Calculated properties

With r2SCAN, we obtain for AlB3N3As in R3m a unit-cell parameter a of 2.900 angstrom, a lattice constant c of 29.35 angstrom, a calculated density of 4.109 g/cc and a mean nearest-neighbour (NN) spacing of 1.608 angstrom.
Calculations on Ge5S4Te in I-4m2 with HSE06 (remark: doubtful: it relaxed to a cell whose proportions differ from the given one's by over 8%) yield a volume of 23.1 Å3/atom.
With HSE06, we obtain for orthorhombic Ir6Zn3ZrAl2 in Immm a calculated VBM–CBM gap of 0.00 eV.
With PBEsol, we obtain for orthorhombic Ta3Ge2Si4 in C222 a frequency of the lowest Γ-point optical mode (negative values denote imaginary frequencies) of 97.30 cm⁻¹.
With PBEsol, we obtain for Cs2Hg3Ti2S8 in P-1 a polycrystalline shear modulus in the Voigt-Reuss-Hill approximation of 8.27 GPa, an aggregate Young's modulus Y (VRH) of 21.30 GPa, a Poisson's ratio ν_H in the Hill approximation of 0.287, a longitudinal wave velocity of the polycrystalline aggregate of 2.369 km s⁻¹ and a v_t (polycrystal) of 1.295 km s⁻¹.
With PET-OMat-S (machine-learned potential), we obtain for trigonal CoCu2In2 in P3m1 (on the lattice of CoAu2In2) a frequency of the lowest Γ-point optical mode (negative values denote imaginary frequencies) of 59.11 cm⁻¹.
Calculations on tetragonal EuAg2Zn2 in I4/mmm with r2SCAN yield a frequency of the lowest Γ-point optical mode (negative values denote imaginary frequencies) of 78.71 cm⁻¹.
Calculations on BaAlGaO4 in P1 with HSE06 yield a volume of 15.4 Å3/atom.
With MACE-MPA-0 (machine-learned potential), we obtain for HfZr2Ru3 in P4/mmm a single-crystal elastic constant C44 of 62.31 GPa, a Poisson's ratio ν_H in the Hill approximation of 0.323, a longitudinal wave velocity of the polycrystalline aggregate of 5.307 km s⁻¹, a v_t (polycrystal) of 2.716 km s⁻¹ and a Θ_D (elastic) of 349.4 K.
With PBEsol, we obtain for triclinic LiAgIn2Se3Te in P1 a hole conductivity effective mass (directional harmonic mean) of 0.240 mₑ, a polycrystalline shear modulus in the Voigt-Reuss-Hill approximation of 13.39 GPa, an aggregate Young's modulus Y (VRH) of 35.98 GPa, a Poisson's ratio ν_H in the Hill approximation of 0.344 and a longitudinal wave velocity of the polycrystalline aggregate of 3.267 km s⁻¹.
Calculations on Ta5Mo3 in Im-3m with EAM (force field) yield a frequency of the lowest Γ-point optical mode (negative values denote imaginary frequencies) of 84.59 cm⁻¹.
With PET-MAD-S 1.6 (machine-learned potential), we obtain for tetragonal CdHg4Se2Te3 in I-4m2 (remark: without LO-TO splitting) an ω_max(Γ) of 155 cm⁻¹.
As measured, MoC (NaCl type, Fm-3m) at ambient pressure has a band gap of 0 eV (a metal, no gap). Calculations on orthorhombic MoC in Cmcm (at 8 GPa) with LDA yield a calculated VBM–CBM gap of 0.00 eV.
Calculations on double perovskite Ba2YSbO6 in Fm-3m with TPSS yield a volume of 15.1 Å3/atom.
Calculations on tetragonal Cs2SeF2Cl4 in I4/mmm (+2.25% uniaxial strain along [110]) with r²SCAN+SOC yield a strain-induced change in total energy of 0.594 meV atom⁻¹ and a σ (uniaxial, tension positive) of 0.293 GPa.
With PET-OMAD-S (machine-learned potential), we obtain for TaReSi in P-62m a volume of 14.6 Å3/atom.
With r2SCAN, we obtain for monoclinic Ag3AlIn2Te6 in C2 an E_f of -0.38 eV atom⁻¹.
With r2SCAN, we obtain for triclinic BaK2HfSe3S in P1 a calculated E_g (direct) of 3.275 eV.
With OFR2, we obtain for orthorhombic MgScInAl in Pmmm an E_f of -0.37 eV atom⁻¹.
With r2SCAN, we obtain for monoclinic CaZnP in C2/m (+3% uniaxial strain along [010]) a frequency of the lowest Γ-point optical mode (negative values denote imaginary frequencies) of 120.6 cm⁻¹.
Calculations on TaRuRh2 in P4/mmm with PBEsol (remark: without LO-TO splitting) yield an ω_max(Γ) of 222 cm⁻¹.
Calculations on triclinic Na2YAgI5Br in P1 with HSE06 yield a calculated E_g (direct) of 4.218 eV.
With MACE-MPA-0 (machine-learned potential), we obtain for orthorhombic Ba2CuO3 in Immm (remark: without LO-TO splitting) an ω_max(Γ) of 440 cm⁻¹.
With TM, we obtain for orthorhombic Ti2AgB2 in Cmmm a calculated VBM–CBM gap of 0.00 eV.